First-principles data

We ran r²SCAN on Si at the Cu position in kusachiite (copper bismuth oxide) (sublattice concentration 1/4) (remark: not the ground state) and found that its substitution energy E_sub is -2.2 eV.